[LDA] BiAs3 (R-3m), neutral Bi vacancy, 32-atom cell: density of states within about 0.4 eV of the Fermi level = 0.302 states/eV per atom
[r2SCAN] Fe11Si (C2/m, monoclinic), Co(Fe) center (site 1 of 5), 1 in 33: density of states within about 0.4 eV of the Fermi level = 0.573 states/eV per atom, spin polarisation near the Fermi level = -38.96 %, net spin moment of the cell = 83.39 μB, largest spin moment on one atom = 2.797 μB
[HSE12s] CoTi2Si2 (P4/mbm), neutral Co-on-Si antisite, 30-atom cell: density of states within about 0.4 eV of the Fermi level = 0.317 states/eV per atom
[r2SCAN] Cu7P (Fm-3m), neutral P vacancy, 32-atom cell: density of states within about 0.4 eV of the Fermi level = 0.299 states/eV per atom
[HSE12s] Cu2Ag5 (C2/m, monoclinic): density of states within about 0.4 eV of the Fermi level = 0.239 states/eV per atom
[PBEsol] GaCu2PdSc4 (R-3m, rhombohedral), V(Cu)[0] center, 32-atom cell: density of states within about 0.4 eV of the Fermi level = 0.778 states/eV per atom
[vdW-DF-C09] In5Pt (I4/mcm, tetragonal): density of states within about 0.4 eV of the Fermi level = 0.289 states/eV per atom
[r2SCAN+D3(BJ)-ATM] AuSn2 (C2/c): density of states within about 0.4 eV of the Fermi level = 0.397 states/eV per atom